GaVI4 (space group P2/m); DFT-r2SCAN; antiferromagnetic transition temperature: 183 K
V3CrMn2 (space group P4/mmm); DFT-r2SCAN (remark: may be wrong, to judge by measurements); stiffness constant D in the magnon dispersion E = Dq²: 10800 meV Å²; exchange stiffness constant A_ex: 47 pJ/m
Ba3MgTiWO9 (space group P63mc); DFT-r2SCAN; polaronic electron mass: 3.5 m0; Fröhlich electron-phonon coupling parameter for holes: 5.37; polaron binding energy E_p (holes): 339 meV
AuSiP (space group R3m); DFT-r2SCAN; V_zz(Au): -61.3 ×10²¹ V/m²; η_Q(Au): 0.00; Au quadrupolar coupling constant C_Q (absolute value): 811 MHz; highest zero-field quadrupole resonance frequency of the Au nuclei: 405 MHz
Cr3SeBr7 (space group P3m1); r²SCAN + spin-orbit coupling; orbital contribution to the Se magnetic moment with spins oriented along the c axis: 0.009 Bohr magnetons; local orbital moment on Se for spin quantisation along the a axis: 0.011 Bohr magnetons
Fm-3m CeO2(111) on F-43m BP(111)B; r²SCAN+rVV10; work of separation W_sep: 1.05 J/m²; shortest interfacial contact distance: 1.33 Å; dipole-induced potential shift at the interface: -0.86 eV
Ta3Nb2Fe2 (space group I4/mmm); r²SCAN + spin-orbit coupling; orbital contribution to the Nb magnetic moment with spins oriented along the c axis: -0.010 Bohr magnetons; local orbital moment on Nb for spin quantisation along the a axis: -0.005 Bohr magnetons
melt-quenched amorphous Nb36W64; DFT-r2SCAN (remark: a learned potential made the glass); Young's modulus (Y): 143.666 GPa